Crystal  Space group  Theory  Result  measured
PtB  P63/mmc, no. 194  r2SCAN meta-GGA  density 15.54 g/cm³; energy above competing phases 280 meV/atom; cohesive energy 5.87 eV/atom; states at Fermi level 0.43 per eV per atom  density 17.25 g/cm³ (hexagonal, theoretical density)
AlBaF5  Pnma, no. 62  r2SCAN meta-GGA  density 4.17 g/cm³; energy above competing phases 16 meV/atom; cohesive energy 5.48 eV/atom  AlBaF5 (α, orthorhombic, P212121): density 4.53 g/cm³ (powder)
RuAgF6  R-3, no. 148  r2SCAN meta-GGA  density 4.57 g/cm³; cohesive energy 3.65 eV/atom  -
Pt3Ru3U2  R-3m, no. 166  r2SCAN meta-GGA  density 17.09 g/cm³; cohesive energy 6.42 eV/atom; states at Fermi level 1.088 per eV per atom  -
HgThPo3  Cmcm, no. 63  r²SCAN+rVV10  density 10.12 g/cm³; energy above competing phases 43 meV/atom; cohesive energy 3.53 eV/atom; states at Fermi level 0.05 per eV per atom  -
MoCdNaF6  P-31c, no. 163  r²SCAN+U  density 4.57 g/cm³; energy above competing phases 19 meV/atom  -
FeMn2F6  P42/mnm, no. 136  PBE+U  density 3.80 g/cm³  -
Li5NaB2N4  Cmcm, no. 63  r2SCAN meta-GGA  density 1.89 g/cm³; energy above competing phases 26 meV/atom; cohesive energy 4.27 eV/atom  -
Pd3MnO4  Cmmm, no. 65  r²SCAN+U  density 7.17 g/cm³  -
NaMn2Si2  I4/mmm  r2SCAN meta-GGA  density 3.61 g/cm³; energy above competing phases 144 meV/atom; cohesive energy 3.49 eV/atom; states at Fermi level 0.41 per eV per atom  -
CoLi4O5  P63/mmc, no. 194  r²SCAN+U  density 3.57 g/cm³; energy above competing phases 55 meV/atom  -
NiV2Sb6  I4/m, no. 87  r2SCAN meta-GGA  density 8.03 g/cm³; energy above competing phases 180 meV/atom; cohesive energy 3.24 eV/atom; states at Fermi level 0.68 per eV per atom  -
SnAuLi  P63/mmc, no. 194  r2SCAN meta-GGA  density 9.24 g/cm³; energy above competing phases -4 meV/atom; cohesive energy 3.18 eV/atom; states at Fermi level 0.25 per eV per atom  -
Eu2AlSiO6  I4/mmm  r2SCAN meta-GGA  density 7.47 g/cm³; energy above competing phases 25 meV/atom; cohesive energy 6.24 eV/atom; states at Fermi level 0.87 per eV per atom  -
FeKCl3  Pnma, no. 62  r²SCAN+U+rVV10  density 2.89 g/cm³; energy above competing phases -33 meV/atom  -
MnNiPr2O6  P21/c, no. 14  r²SCAN+U  density 7.06 g/cm³  -